| formula | symmetry | method | ρ_calc [g/cm³] | mean nearest-neighbour (NN) spacing [angstrom] | length of lattice vector a [angstrom] | lattice parameter c [angstrom] | mean nearest-neighbour (NN) distance of thorium for a coordination number of 20 [angstrom] | mean nearest-neighbour (NN) distance of lanthanum for a coordination number of 20 [angstrom] |
|---|---|---|---|---|---|---|---|---|
| LaThIr6B4 | P6/mmm | r²SCAN | 15.56 | 2.404 | 5.477 | 6.436 | 3.173 | 3.179 |